Simulation summary

| Compound | Space group | Case | Theory | Remark | Result |
|---|---|---|---|---|---|
| beryllium- and hafnium-codoped wurtzite AlN, with 4.17% and 4.17% of cation sites occupied, respectively | - | zero external stress, random alloy modelled by one Al44Be2Hf2N48 SQS | r2SCAN+rVV10 | - | longitudinal bulk acoustic wave velocity along the c axis, open circuit 10.20 km/s |
| orthorhombic tritantalum pentanitride | - | As replacing Ta (As_Ta), 8f Wyckoff site, 6 N neighbours, mean distance 2.09 Å | DFT (r2SCAN) | - | As–N nearest-neighbour bond length for charge +4 1.74 angstrom; Δr(As) from the lattice site, q = +4 0.74 angstrom; As–N nearest-neighbour bond length for charge 0 1.80 angstrom; Δr(As) from the lattice site, q = 0 0.17 angstrom; As–N nearest-neighbour bond length for charge -2 1.88 angstrom; Δr(As) from the lattice site, q = -2 0.14 angstrom |
| gas-phase dissociative ionization e⁻ + SiMeF → SiMe + F⁺ + 2 e⁻ | - | - | ωB97M-V//ωB97X-D3(BJ) | not checked against measurements | thermochemical threshold at 0 K 23.82 eV |
| gas-phase reaction AlH2Br → AlBr + H2 | - | - | transition-state theory on CCSD(T)//PBE0-D3(BJ) with Lindemann falloff | the same calculation in ωB97M-V missed its lab check on main-group rates | log10(k_uni/s⁻¹) at 300 °C, 100 Pa N2 buffer gas -16.3 |
| hexagonal YRh5 | P6/mmm | - | DFT (r2SCAN) | not checked against measurements; the lattice has imaginary phonons at 295 K in one or more functionals | contribution of open sheets to the total Fermi surface area 83 %; closed hole pocket share of the Fermi surface area 13 %; S_e,closed/S_FS (area ratio, closed electron pockets to total Fermi surface) 4 % |
| bixbyite diindium trioxide | - | Al replacing In (Al_In), Wyckoff 8a site with 6 O neighbours, mean distance 2.18 Å, under the most favourable growth conditions, Δμ_Al = -3.66 eV and Δμ_In = -0.02 eV relative to the elemental phases | r2SCAN with HSE06 band edges | not checked against measurements | charge-state +2 formation energy (E_F at the VB maximum) 0.06 eV; charge-state 0 formation energy (E_F at the VB maximum) 0.82 eV; defect formation energy with E_F halfway between the VBM and CBM 0.82 eV |
| amorphous In-Ga-Zn oxide (In:Ga:Zn = 1:3:2) | - | Ga atom (bonded to 4 O; 3.24 Å from the defect) at an O vacancy holding one H (charge -1; as H on metal; the missing O was bonded to 2 Ga and 1 Zn; nearest metals Zn at 1.2 Å, Ga at 1.8 Å, Ga at 2.2 Å, Zn at 3.1 Å and Zn at 3.6 Å) | HSE06 on r2SCAN geometries | such values missed their lab check; a learned potential made the glass; metals trap two of the electrons, and in HSE06 such forms are almost never as stable as charge +1; includes a lasting rearrangement of the glass | ⁷¹Ga quadrupolar coupling constant C_Q -18.9 MHz |
| free pair of neutral tin and iodine atoms | - | energetically lowest electronic state obtained | scalar-relativistic r2SCAN | - | energy gap between the two lowest electronic configurations found at 1 Å 0.79 eV |
| gaseous NbCl4(NCO) | - | name: tetrachloro(isocyanato)niobium | ωB97M-V without VV10//ωB97X-D3(BJ) | - | dipole moment 0.20 D |
| aqueous cleavage of the Si-N bond of SiCl(OH)2-NHSiH3 (a cluster model of nitride with leftover Cl) by H3PO4 | - | 3 extra explicit H2O, [etchant] = 1 M, associative pathway | ωB97M-V/SMD//B3LYP-D4 | this method missed its lab check | ΔG(separated reactants → reactant complex) at 25 °C 19.5 kJ mol⁻¹; ΔG‡(TS1) vs. separated reactants (Si–O formation, 25 °C) 38.6 kJ mol⁻¹; ΔG for forming the first intermediate, an adduct, from the separate reactants at 25 °C 15.6 kJ mol⁻¹; ΔG‡ of TS2 (2 H transfers) measured from the separated reactants at 25 °C 27.3 kJ mol⁻¹; free energy of intermediate 2 (an adduct) with respect to the isolated reactants at 25 °C 2.9 kJ mol⁻¹; free energy at 25 °C of the third activated complex (cleavage of the Si-N bond) with the separated reactants taken as zero 21.1 kJ mol⁻¹ |
| free pair of neutral lithium and iodine atoms | - | lowest-lying state found, measured from the free-atom dissociation limit | scalar-relativistic CCSD(T) | not checked against measurements | interaction energy ΔE_int at 0.1 Å 10568.1 eV; interaction energy ΔE_int at 0.15 Å 5347.8 eV; interaction energy ΔE_int at 0.2 Å 3179.7 eV; interaction energy ΔE_int at 0.25 Å 2022.6 eV; interaction energy ΔE_int at 0.3 Å 1342.2 eV; interaction energy ΔE_int at 0.35 Å 929.9 eV |
| free-standing HfO2 slab (parent phase: polar orthorhombic Pca21, orientation: (011), cation layers: 8) | - | polar axis [001], no adsorbates, faces labeled by the initial (as-cut) polarization direction | r2SCAN+rVV10 | not checked against measurements; the film left that phase as it relaxed, and what it became depends on the search | mean cation–O bond length for 3-coordinate O on the negatively polarized surface 2.14 angstrom; mean QTAIM charge of O coordinated by 3 cations at the negative-polarization surface -1.31 e |
| a free-standing (111) film of 5 cation layers cut from polar orthorhombic (Pca21) Hf0.5Zr0.5O2 | - | polar axis c, Hf and Zr in alternate planes, with 1 × (NH2⁻ added on the positive face and H⁺ added on the negative face) per 45 Å² cell | r2SCAN+rVV10 | not checked against measurements; sensitive to the arrangement of H; the k-mesh can miss a band edge | bulk-referenced electron affinity (positive polarization face) 2.08 eV; depth of the bulk conduction band minimum below the vacuum level of the negative polar face 1.87 eV |
| reaction Ti(CH3CH(CH3)O)2(NH)* + H* → Ti(CH3CH(CH3)O)(NH)* + CH3CH(CH3)OH* on N/Ti-terminated TiN(100) | - | - | r2SCAN+rVV10//rev-vdW-DF2 | the same calculation in rev-vdW-DF2 missed its lab check; the saddle is only one stage's, and another may be higher; DFT didn't follow the whole path | barrier height from the separately adsorbed reactants 1.69 eV |
| decomposition of adsorbed SiH2CH3 to adsorbed CH3 and adsorbed SiH2 on the Ru(0001) surface | - | - | r2SCAN+rVV10//rev-vdW-DF2 | the same calculation in rev-vdW-DF2 missed its lab check; a bond is so stretched that an adsorbate may be little more than its pieces; the barrier may be far too high, as the path may not begin at the reactant's lowest pose | energy barrier for the surface reaction from the adsorbed initial state 1.12 eV |
| orthorhombic Si2CN4 (silicon carbodiimide nitride) | Aea2 | P replacing C (P_C), μ_P = -1.09 eV and μ_C = 0 eV, referenced to the elements | r2SCAN with HSE06 band edges | the host itself is unstable; the chemical potentials are unsure; not converged with the cell's size; not checked against measurements | charge-state +1 formation energy (E_F at the VB maximum) 1.17 eV; charge-state -1 formation energy (E_F at the VB maximum) 4.63 eV |
| SiO2 on (110) silicon (model 2) | - | Si dangling bond (backed by three Si, a centre of the Pb family) near the interface, 1.2 Å deep in Si, measured from interface 1 | TASK | one site in one model; shallow levels aren't counted | thermodynamically stable charge state with the Fermi level at the Si valence band maximum 0.00 e; stable charge state at the Si CBM -1 e |
| In-doped wurtzite GaN with In on 41.7% of cation sites | - | zero external stress, random alloy modelled by one Ga28In20N48 SQS | DFT (LDA) | not checked against measurements | low-frequency dielectric constant for E ⊥ c, clamped cell 11.40; static dielectric constant along c at fixed strain 12.54 |
| [ZnCl4]2− in water | - | singlet with a tetrahedral ligand arrangement | B3LYP-D4/C-PCM with no outer waters | - | Zn–Cl bond distance 2.328 angstrom |
| clean W(110) | - | reaction Mo(cht)(CO)3 → C10H7MoO3* + H* (by C-H scission; Mo(cht)(CO)3 = tricarbonyl(cycloheptatriene)molybdenum) at a full inhibitor layer of bis(dimethylamino)dimethylsilane (bound by SiMe2(NMe2)2 → SiC4H12N* + C2H6N*; 1.3 per nm²), less one molecule per cell,, 1.48 nm² surface unit cell, gas-phase pressure of 10 Pa | transition-state theory on rev-vdW-DF2//r2SCAN+rVV10 | not checked against measurements; with estimated vibrations | Arrhenius E_a of the reaction from the adsorbed state at 250 °C 0.61 eV; log10(k/s⁻¹) from the adsorbed state at 250 °C 7.3; log10 of the backward rate constant (s⁻¹) at 250 °C 5.4; base-10 logarithm of the reactive sticking coefficient, 250 °C 0.0 |
| Si (elemental silicon) | - | substitutional P dopant (P_Si) | DD-RSH-CAM | a further charge may be stable; this method missed its lab check | maximum stable charge state 1 e; lowest value of q among the stable charge states 0.00 e |
| Ba-substituted polar orthorhombic ZrO2 with Ba on 6.25% of cation sites and 3.12% of the O sites vacant to compensate it | - | (111) thin film under +2% epitaxial strain, equal biaxial, one Zr30Ba2O62 SQS supercell, single-domain, Cartesian 1 along the longest lattice vector of the polar cell, 3 along +P with fluorite as the zero of polarization | r2SCAN+rVV10 | not checked against measurements; the polar phase is strongly distorted | stiffness matrix element C44 70 GPa; stiffness matrix element C55 28 GPa; stiffness matrix element C66 45 GPa |
| N on O's site in amorphous Ga-Zn oxide (Ga:Zn = 1:1) | - | at an O site originally bonded to Ga at 1.83 Å, Ga at 1.88 Å, Zn at 1.99 Å, Fermi level at the conduction band minimum, against ½N2 and ½O2 | hybrid DFT (HSE06) | a learned potential made the glass; not checked against measurements, and a related check on crystals missed; one site in one model | defect formation energy, q = +1 5.73 eV; defect formation energy, q = -1 3.15 eV |
| reaction HfF2(OH)(g) + e⁻ → HfF(OH)(g) + F⁻(g) | - | - | PBE0-D3(BJ)//ωB97X-D3(BJ) | not checked against measurements | thermochemical threshold at 0 K 3.45 eV |
| heavily doped InGaZnO4 (R3m) in which 3.1×10²¹ silicon atoms per cm³ replace 25% of the indium atoms | - | crystal with Ga and Zn in separate layers, periodic array of neutral dopants, at the undoped r2SCAN lattice, site symmetry 3m | DFT (r2SCAN) | not checked against measurements | ⟨d_NN⟩ around Si 1.871 angstrom; minimum nearest-neighbour distance of Si 1.866 angstrom; maximum Si–ligand bond length 1.876 angstrom; displacement Δr of Si relative to the host lattice site 0.02 angstrom; avg. NN bond length of the replaced host atom (undoped) 2.188 angstrom |
| gaseous cyclo[C(CH2CH3)CH2CH2CH2CH2CH] | - | - | PBE0-D3(BJ) | - | electric dipole moment 0.28 D; E_HOMO -6.55 eV; computed frontier orbital energy gap 6.38 eV; vibrational energy at 0 K 533.2 kJ mol⁻¹; absolute entropy at 298 K and standard pressure 371 J/(mol K) |
| tetragonal Ni3P (trinickel phosphide) | I-4 | after r2SCAN structural relaxation | LAK + Boltzmann transport with a constant mean free path | the same calculation in r2SCAN missed its lab check; so anisotropic that a polycrystal's value can lie far from the mean | ordinary R_H (B ∥ a, B → 0, 295 K) -0.672 ×10⁻¹⁰ m³/C; low-field ordinary R_H (295 K, H ∥ c) 4.60 ×10⁻¹⁰ m³/C; ordinary R_H at 295 K (low-field limit, directional average, negative if electron-like) 1.09 ×10⁻¹⁰ m³/C |
| 4H-carborundum | P6_3mc | H interstitial adjacent to an O interstitial (H_i–O_i), 4H polytype, charge -1, Cs symmetry, local vibrational mode: the 4th highest of 4, an asymmetric C-O-Si stretch | DFT (r2SCAN) | the structure may be metastable in r2SCAN | mode frequency (harmonic) 1238 cm⁻¹; ¹⁸O-labelled mode wavenumber in the harmonic approximation (label replacing the ¹⁶O of the defect) 1195 cm⁻¹; harmonic wavenumber for ¹²C → ¹³C isotopic substitution at a site 1.41 Å from the O atom of the defect 1222 cm⁻¹ |
| clean α-Al2O3(0001) surface | - | Ga atom (bonded to 3 C, and to O of the surface) of intact adsorbed GaMe3, 0.73 nm⁻² coverage | r2SCAN on r2SCAN+rVV10 geometries | at best metastable, as a reacted form is lower | Bader charge on Ga in the ground state 1.43 e; Bader charge on Ga in the core-hole state, including the charge of the hole 1.70 e; gain in QTAIM electron population of the adsorbate due to the core hole (exaggerates the charge transfer) 0.21 |
| a-InGaZnO4 (low density, 4.75 g/cc) | - | Ga atom (bonded to 4 O; 3.92 Å from the defect) at an O vacancy holding one H (charge +1; as H on metal; the missing O was bonded to 1 In, 1 Ga and 1 Zn; nearest metals Zn at 1.8 Å, Ga at 2.2 Å, In at 2.2 Å, Ga at 3.2 Å and Zn at 3.7 Å) | DFT (r2SCAN) | such values missed their lab check; a learned potential made the glass | ⁷¹Ga quadrupolar coupling constant C_Q 29.6 MHz; quadrupolar asymmetry parameter η_Q 0.43 |
| gas-phase dissociative ionization e⁻ + Sn(OMe)4 → Sn(OMe)3 + OCH3⁺ (rearranged) + 2 e⁻ | - | - | PBE0-D3(BJ)//ωB97X-D3(BJ) | not checked against measurements | thermochemical threshold at 0 K 10.20 eV |
| aqueous wet-etch step in which HF breaks the Ge-H bond of GeH(GeH3)2-H (a cluster model for germanium) | - | 1 further explicit water, etchant at 1 mol/L, direct path with no adduct | PBE0-D3(BJ)/SMD//B3LYP-D4 | this method missed its lab check | ΔG(separated reactants → reactant complex) at 25 °C 23.7 kJ mol⁻¹; G(TS) − ΣG(isolated reactants) at 25 °C for Ge–F formation and Ge–H scission with H transfer 168.4 kJ mol⁻¹; ΔG_PC relative to isolated reactants (T = 25 °C) 19.2 kJ mol⁻¹ |